First-principles data

polar orthorhombic (Pca21) Hf0.5Zr0.5O2 with La on 12.5% of the cation sites and Ta on 12.5% of the cation sites, zero stress, single Hf12Zr12La4Ta4O64 SQS, lowest-energy unconstrained switching path found, 32 f.u. reversed
functional: r2SCAN+rVV10
remark: the polar phase is strongly distorted
saddle-point volume per cation site: 35.02 Å³
computed VBM–CBM gap (at the transition state): 4.2 eV

pair of neutral V and Sb atoms in vacuum, lowest-energy state found, with respect to the isolated atoms
functional: scalar-relativistic MP2
remark: not checked against measurements
pair interaction energy at an interatomic distance of 0.6 Å: 1062.3 eV
pair interaction energy at an interatomic distance of 0.7 Å: 613.3 eV
pair interaction energy at an interatomic distance of 0.8 Å: 379.3 eV
pair interaction energy at an interatomic distance of 0.9 Å: 247.3 eV
pair interaction energy at an interatomic distance of 1 Å: 165.1 eV
pair interaction energy at an interatomic distance of 1.1 Å: 109.9 eV

Si–O bond cleavage in Si(OSiH3)2F-OSiH3 (a cluster model of SiO2) by HF2⁻ in aqueous solution, second alternative to the lowest reaction path found, via an associative mechanism, 3 extra explicit waters, c(etchant) = 1 mol/L
functional: LC-ωPBE-D3(BJ)/SMD//B3LYP-D4
remark: this method missed its lab check
effective activation Gibbs energy at 25 °C (maximum rise above the lowest preceding minimum, reactants included): 57.7 kJ/mol

Ru (P63/mmc), (11-28) surface, unreconstructed, vicinal to (0001)
functional: RPBE on rescaled PBEsol geometries
remark: not checked against measurements
WF: 4.3 eV
lab value: Ru (hexagonal close packed, P63/mmc): work function 4.71 eV

rhodium (Fm-3m), unsupported 1.76-nm-thick nanosheet with (111) faces, made, thickness of 8 atomic planes
functional: DFT-r2SCAN
remark: the relaxation wasn't fully converged; magnetic here, unlike the bulk, perhaps spuriously
geometry-optimised interlayer separation (layers 1 and 2 from the top): 2.159 Å
geometry-optimised interlayer separation (layers 2 and 3 from the top): 2.181 Å
geometry-optimised interlayer separation (layers 3 and 4 from the top): 2.206 Å

gas-phase reaction LaCp2(NMe2) → LaCp2 + NMe2
functional: r2SCAN-D4//PBE0-D3(BJ)
remark: not checked against measurements
bond dissociation enthalpy at 298 K: 314.9 kJ/mol

amorphous SiO2 surface bearing 4.1 OH groups per nm², reaction PH2(tBu) → C4H10P* + H* (by P-H scission, with the H going to the surface's O, opening one of the surface's Si-O bonds; PH2(tBu) = (tert-butyl)phosphine), 1.45 nm² of surface per supercell
functional: optB88-vdW//r2SCAN+rVV10
remark: r2SCAN+rVV10 missed its lab check on barriers; a lower path may exist; one patch of a glass that a learned potential made; the slab has a lower form
energy barrier with respect to the adsorbed state: 2.52 eV
TS energy relative to separated reactants: 1.49 eV

tetragonal zirconia, Pt_{i}
functional: DFT-r2SCAN
shortest Pt–O bond length, q = +5: 1.96 Å
shortest Pt–O bond length, q = 0: 1.98 Å

pair of neutral Mn and Kr atoms in vacuum, lowest-energy state found, with respect to the isolated atoms
functional: scalar-relativistic MP2
remark: not checked against measurements
pair interaction energy at an interatomic distance of 1.4 Å: 23.05 eV
pair interaction energy at an interatomic distance of 1.6 Å: 11.54 eV
pair interaction energy at an interatomic distance of 1.8 Å: 6.058 eV
pair interaction energy at an interatomic distance of 2 Å: 3.316 eV
pair interaction energy at an interatomic distance of 2.2 Å: 1.899 eV
pair interaction energy at an interatomic distance of 2.4 Å: 1.139 eV

3C-silicon carbide (F-43m), Mn_{i}, dopant-favourable growth limit, μ_Mn − μ_Mn(elemental) = -0.39 eV
functional: r2SCAN with HSE06 band edges
remark: a lower state may be missing; an unsure finite-size correction; not checked against measurements
formation energy in the +4 charge state with the Fermi level at the valence band maximum: 3.49 eV
formation energy in the +3 charge state with the Fermi level at the valence band maximum: 2.73 eV

gas-phase dissociative electron attachment e⁻ + AlH(NMe2)2 → Al(NMe2)2⁻ + H
functional: CCSD(T)//ωB97X-D3(BJ)
remark: not checked against measurements
thermochemical threshold E_th(0 K): 2.49 eV

amorphous InGaZnO4 of low density (5.24 g/cm³), O atom (of a hydroxyl; neighbours In at 2.12 Å (which has 5 O), In at 2.19 Å (6 O); H at 0.969 Å; 0.97 Å from the defect) at an O vacancy holding two H (charge +2; as one H on metal and a hydroxyl; the missing O was bonded to 2 In and 1 Ga; nearest metals Ga at 1.8 Å, In at 2.3 Å, In at 2.4 Å, Ga at 3.2 Å and In at 3.4 Å)
functional: HSE06 ΔSCF on r2SCAN geometries
remark: a learned potential made the glass; without the cell's charged background, about 0.2 eV higher per unit of positive charge
O 1s core-level binding energy shift relative to the O average in the defect-free film: 1.68 eV

NH3 adsorbed on bare bixbyite Y2O3(111), coverage 0.52 per nm², intact
functional: RPA@PBEsol//r2SCAN+rVV10
remark: not checked against measurements
binding energy to the surface (negative if bound): -0.90 eV

native oxide of tungsten, modeled as amorphous WO3 with 4.1 OH per nm², bis(acetylacetonato)dioxomolybdenum adsorbed, 1.46 nm² of surface per supercell
functional: optB88-vdW//r2SCAN+rVV10
remark: not checked against measurements; one patch of a glass that a learned potential made
non-dissociative adsorption energy (negative if bound): -1.67 eV

ScPdGa (Pnma), structure optimized with r2SCAN, axes chosen so that c > a > b
functional: LAK + Boltzmann transport with a constant relaxation time
remark: the same calculation in r2SCAN missed its lab check on Hall coefficients for a constant mean free path; a component's sign depends on the scattering that is assumed; so anisotropic that a polycrystal's value can lie far from the mean
low-field ordinary Hall constant at 295 K for a field applied along the a direction (positive if hole-like): 5.14 ×10⁻¹⁰ m³/C
ordinary low-field Hall coefficient R_H for B ∥ b at 295 K (negative for electrons): 1.18 ×10⁻¹⁰ m³/C
ordinary Hall resistivity per unit field ρ_H/B at 295 K for weak B along c (negative for electron-like conduction): 0.764 ×10⁻¹⁰ m³/C
direction-averaged initial slope dρ_H/dB of the ordinary Hall resistivity at 295 K (negative if electron-like): 2.36 ×10⁻¹⁰ m³/C

W(110) (clean surface), reaction HfCp2Cl2 → C10H9Cl2Hf* + H* (by C-H scission; HfCp2Cl2 = dichlorobis(cyclopentadienyl)hafnium) at a full inhibitor layer of butanethiol (bound by BuSH → C4H9* + S* + ½ H2; 2.7 per nm²), at a gas pressure of 10 Pa, in a 1.48 nm² simulation cell
functional: transition-state theory on rev-vdW-DF2//r2SCAN+rVV10
remark: not checked against measurements; the inhibitors move aside, over an unknown barrier; with estimated vibrations
k_B T² d ln k/dT for the reaction from the adsorbed state at 250 °C: 1.57 eV
log10(k/s⁻¹) from the adsorbed state at 250 °C: -3.1
common logarithm of the rate coefficient for the reverse process (per second) at 250 °C: 6.0
log10 of the reaction probability per surface collision at 250 °C: -14.3

pair of neutral Kr and Cd atoms in vacuum, spin treatment: unrestricted, state: lowest found
functional: scalar-relativistic r2SCAN
difference between the numbers of majority- and minority-spin electrons at 0.3 Å: 2
difference between the numbers of majority- and minority-spin electrons at 0.35 Å: 0.00
difference between the numbers of majority- and minority-spin electrons at 0.4 Å: 2
difference between the numbers of majority- and minority-spin electrons at 0.45 Å: 4
difference between the numbers of majority- and minority-spin electrons at 0.5 Å: 2
difference between the numbers of majority- and minority-spin electrons at 0.6 Å: 2

the aqueous oxidation of the Ge-Si bond of GeH2-Si on an edge of a ten-atom cage cut from silicon and capped with H, as on a (100) face, with Si elsewhere (a cluster model of SiGe) by HO2⁻, 3 further explicit waters, etchant at 1 mol/L, multistep oxidation
functional: PBE0-D3(BJ)/SMD//B3LYP-D4
remark: this method missed its lab check; ωB97M-V's barriers for Ge and SiGe are far above those from measured etch rates
effective activation Gibbs energy at 25 °C (maximum rise above the lowest preceding minimum, reactants included): 51.9 kJ/mol
per-bond log10 TST rate (rate in s⁻¹) for 1 M etchant at T = 25 °C: 3.7

amorphous 5:1:6 indium-gallium-zinc oxide, In atom (bonded to 5 O; 3.97 Å from the defect) at an O vacancy holding two H (charge +2; as one H on metal and a hydroxyl; the missing O was bonded to 3 In; nearest metals In at 2.0 Å, In at 2.3 Å, In at 2.6 Å, In at 2.9 Å and In at 3.3 Å)
functional: DFT-r2SCAN
remark: such values missed their lab check, which had only other elements; a learned potential made the glass
C_Q(¹¹⁵In): 158 MHz
electric field gradient asymmetry parameter: 0.54

ferroelectric orthorhombic hafnium oxide, V_{O}-V_{Hf} pair, charge -1, spin 1/2, on the O site with 3 Hf at a mean 2.10 Å, about C1 symmetry, nucleus: Hf with 7 O at 2.06 to 2.25 Å, 3.79 Å from the atom with the most spin
functional: DD-PBE0 on HSE06 geometries
remark: this charge is never the stable one; the electron may be partly the host's own
integrated spin magnetization in the atom's Voronoi volume: 0.003 electrons

SiO2 on Si(001) (model 2), Si atom (bonded to 1 O at 1.65 Å and 3 Si at 2.31 to 2.38 Å; 1.7 Å from the defect's centre; 1.2 Å into the Si from the interface) at an O vacancy with added H (charge -1; 1.1 Å into the Si from the interface) in a stack
functional: HSE06 ΔSCF
remark: atoms' shifts narrowly missed their lab check; one small model of the interface; the passivant doesn't stay bonded at the defect; the frozen core made Si's shifts 12% too large in test molecules
Si 2p binding energy minus its mean over interior atoms of the silicon without the defect: 0.46 eV

(0001) face of beta-Si3N4 bearing 6.0 NH2 and 6.0 NH species per square nanometre, Al atom (in CH5AlN; bonded to N and C, and to 3 N of the surface) of the adsorbed product of the step N-AlMe2* + NH3 → N-AlMe(NH2)* + CH4 (earlier: AlMe3 monomer binds at N-H and loses Me as CH4), adsorption density 0.67 nm⁻²
functional: r2SCAN+rVV10
remark: the product may have lower forms
internuclear distance of the aluminum-nitrogen bond: 1.87 Å
internuclear distance of the aluminum-carbon bond: 2.00 Å
minimum adsorbate–substrate bond length d(Al–N): 1.88 Å
largest Al(adsorbate)–N(surface) bond distance: 2.24 Å
height above the topmost non-hydrogen atom of the adsorbate-free surface: 0.2 Å

unpassivated germanium (100) in the p(2×2) tilted-dimer structure, Si atom (in H8NSi3; bonded to 3 H and N; Si-N 1.75 Å) of reacted trisilylamine (split into H8NSi3 (on Ge) and H (on Ge)), adsorption density 0.78 nm⁻²
functional: r2SCAN on r2SCAN+rVV10 geometries
remark: other products may be lower
ground-state Bader charge of Si: 2.71 e
Bader charge of Si with the core hole (hole charge included): 2.04 e
Bader electron gain ΔN of the adsorbate in response to core ionization (overestimates the transferred charge): 0.26

elementary step cyclo[CCCHCHCHCH]* + O* -> cyclo[CCCCHCHCH]* + OH* on the Mo(321) surface
functional: rev-vdW-DF2
remark: not checked against measurements
reaction energy at infinite separation of the adsorbed species: 0.69 eV